Q: What does r2SCAN+rVV10 give for a surface Ru atom (bonded to 9 Ru, and to O and C of the adsorbate; 1.2 Å below the adsorbate-free surface's top heavy atom; one of 2 alike) beside reacted W(CO)6 (split into C5O5W (on Ru) and CO (on Ru)) on Ru(0001)-(2×2) with 0.25 ML of O in hcp sites (adsorbate coverage of 0.99 per nm²) (remark: other products may be lower)?
A: The shortest bond length Ru-Ru is 2.55 Å, the longest bond length Ru-Ru is 2.74 Å, the bond length Ru-O (to the adsorbate) is 2.13 Å and the bond length Ru-C (to the adsorbate) is 2.26 Å.